DFT results

[v2-sregTM] Rh3Ni (space group Pmmm): average DOS within approximately ±0.2 eV of the Fermi level = 1.514 states/eV per atom, ⟨vF⟩ = 2.865 10⁵ m/s
[DFT-HSE06] Mg3AuZn2(1 1 0) surface (space group P4/mmm), 7.0 Å thick layer (remark: doubtful): average DOS within approximately ±0.2 eV of the Fermi level = 0.314 states/eV per atom
[DFT-HSE06] Cu8Si(1 0 0) surface (space group I4/mmm), 11.3 Å thick layer: average DOS within approximately ±0.2 eV of the Fermi level = 0.251 states/eV per atom
[DFT-PBEsol] YbCuSb2, film with its surfaces parallel to the (100) planes, ≈13 Å thick, Yb → Lu substitution at the outermost Yb sites (remark: doubtful): average DOS within approximately ±0.2 eV of the Fermi level = 0.790 states/eV per atom
[HSE03] SrMgZn (space group P4/nmm): average DOS within approximately ±0.2 eV of the Fermi level = 0.607 states/eV per atom
[DFT-PBEsol] Y5AuTe4 (space group I4/m): average DOS within approximately ±0.2 eV of the Fermi level = 0.403 states/eV per atom
[DFT (LDA)] Ag4Cu (space group P4/mmm), (110) surface, 8.0 Å film (remark: doubtful): average DOS within approximately ±0.2 eV of the Fermi level = 0.270 states/eV per atom
[HSEsol] Fe2IrRh6 (space group C2/m), (100) surface, 12.4 Å film: average DOS within approximately ±0.2 eV of the Fermi level = 0.713 states/eV per atom, spin polarization ratio near the Fermi energy = -2.84 %, highest spin magnetic moment among all atomic sites = 3.624 μ_B
[DFT-HSE06] Ta2NbP, film with its surfaces parallel to the (010) planes, slab thickness of about 14 Å, surface indexed in the ordered cell: average DOS within approximately ±0.2 eV of the Fermi level = 0.508 states/eV per atom
[DFT (LDA)] Ta2Ni5(0 1 0) surface (space group Ibam), 10.9 Å thick layer: average DOS within approximately ±0.2 eV of the Fermi level = 0.910 states/eV per atom
[r2SCAN+SOC] VRu2Zn (space group Fm-3m), (110) surface, 6.3 Å film: average DOS within approximately ±0.2 eV of the Fermi level = 0.675 states/eV per atom
[DFT-PBEsol] Pt3AuZn4 (space group P4/mmm): average DOS within approximately ±0.2 eV of the Fermi level = 0.245 states/eV per atom, Voigt–Reuss–Hill shear modulus = 56.58 GPa, VRH Young's modulus = 153.8 GPa, elastic constant C11 = 276.4 GPa, elastic constant C12 = 125.0 GPa, elastic constant C13 = 158.6 GPa
[DFT-PBEsol] ZrNiSi (space group Imm2), (100) surface, 9.8 Å film: average DOS within approximately ±0.2 eV of the Fermi level = 0.742 states/eV per atom
[DFT-PBEsol] Zr2TiC2(0 1 0) surface (space group C2/m), 4.7 Å thick layer: average DOS within approximately ±0.2 eV of the Fermi level = 0.721 states/eV per atom
[DFT-r2SCAN] CrRh3, (100) film, about 8 Å thick (remark: doubtful): average DOS within approximately ±0.2 eV of the Fermi level = 1.308 states/eV per atom, spin polarization ratio near the Fermi energy = 34.60 %, highest spin magnetic moment among all atomic sites = 3.546 μ_B
[DFT-PBEsol] TaRu5(10-10) surface (space group P-62m), 4.1 Å thick layer: average DOS within approximately ±0.2 eV of the Fermi level = 1.302 states/eV per atom
[HISS] FePt4Pd(1 1 0) surface (space group P4/mmm), 3.9 Å thick layer: average DOS within approximately ±0.2 eV of the Fermi level = 0.372 states/eV per atom, spin polarization ratio near the Fermi energy = 6.58 %, highest spin magnetic moment among all atomic sites = 3.531 μ_B
[optB88-vdW] Nb5WMn4 (space group P4/mmm): average DOS within approximately ±0.2 eV of the Fermi level = 0.605 states/eV per atom
[DFT (LDA)] MoCr (space group Cmmm), (010) surface, 6.4 Å film: average DOS within approximately ±0.2 eV of the Fermi level = 1.204 states/eV per atom, highest spin magnetic moment among all atomic sites = 0.000 μ_B, spin polarization ratio near the Fermi energy = 1.28 %
[DFT (LDA)] MgHfBi, film with its surfaces parallel to the (100) planes, ~11 Å slab cut parallel to {110} of the tetragonal parent structure, with Al occupying the outermost Mg sites: average DOS within approximately ±0.2 eV of the Fermi level = 0.478 states/eV per atom
[DFT-PBEsol] Hf3Ge2(1 0 1) surface (space group P4/mbm), 9.7 Å thick layer: average DOS within approximately ±0.2 eV of the Fermi level = 0.832 states/eV per atom
[DFT-HSE06] SrZn2InGa (space group I4mm), (100) surface, 6.6 Å film (remark: doubtful): average DOS within approximately ±0.2 eV of the Fermi level = 0.364 states/eV per atom
[DFT (LDA)] IrRh3 (space group Pmmm), (110) surface, 10.9 Å film (remark: doubtful): average DOS within approximately ±0.2 eV of the Fermi level = 1.378 states/eV per atom
[WC] La3Ag2Zn (space group P4/mmm), (110) surface, 5.3 Å film: average DOS within approximately ±0.2 eV of the Fermi level = 1.575 states/eV per atom